DFT results

Formula & Symmetry & Case & Theory & Remark & Smallest-magnitude principal value of the ⁵⁵Mn hyperfine tensor [MHz] & ⁵⁵Mn principal HFCC A$_{ii}$ (intermediate in magnitude) [MHz] & ⁵⁵Mn principal hyperfine coupling constant (largest in magnitude) [MHz] & ⁵⁵Mn A$_{iso}$ (core-polarisation contribution) [MHz] \\
\hline
MgO & Fm-3m & Mn on Mg's site, charge +1, spin 2, about D4h symmetry, nucleus: Mn with 6 O at 1.98 to 2.17 Å, part of the defect and with the most spin & HSE06 & transition-metal guests' couplings missed their lab check; the orbital term is left out, and may be large & -63.3 & -158 & -158 & -242 \\